Calculated properties

* reaction MoO2(acac)2* → MoO2(CH3C(O)CC(CH3)O)(acac)* + H* on Mo(110) precovered with 14.3 Zn per nm², 1.75 nm² cell, acac: acetylacetonate: RPBE//rev-vdW-DF2 (remark: the reactant is unbound in this method, so this means little) ETS − EIS, with the adsorbed reactant as initial state 2.27 eV
* the reaction Rh(hfac)(CO)2* → Rh(CO)2* + hfac* on Rh(211) precovered with 5.6 O per nm², 1.78 nm² cell, hfac: hexafluoroacetylacetonate: RPBE//rev-vdW-DF2 (remark: DFT didn't follow the whole path; the reactant is unbound in this method, so this means little) ETS − EIS, with the adsorbed reactant as initial state 1.12 eV